First-principles data

Crystal; Space group; System; Theory; Work function [eV]
RuSi; Immm; (001) surface, ending in Ru over 2 Si; DFT-r2SCAN; 3.8
L21-Ni2TiAl(111) surface; -; outermost layer Ti, subsurface Ni; DFT-r2SCAN; 2.8
Eu2Rh5B4(001) surface; Fmmm, #69; outermost layer half a plane of Rh, subsurface Eu; DFT-r2SCAN; 3.2
Ti3Ni4P4(100) surface; Pm, #6; outermost layer Ti, subsurface Ni and 2 P; DFT-r2SCAN; 2.9
Bi2FeO6(001) surface; P42/mnm, #136; outermost layer BiO2, subsurface BiO2; DFT-r2SCAN; 5.7
Ba2Al7Si(001) surface; P-4m2, #115; outermost layer half a plane of Ba, subsurface Al and AlSi; DFT-r2SCAN; 2.6
La5AgZn4(100) surface; P4/mmm, #123; outermost layer 5 La, subsurface AgZn4; DFT-r2SCAN; 2.9
EuGe2-type calcium disilicide(01-11) surface; -; outermost layer Si, subsurface Ca; DFT-r2SCAN; 4.0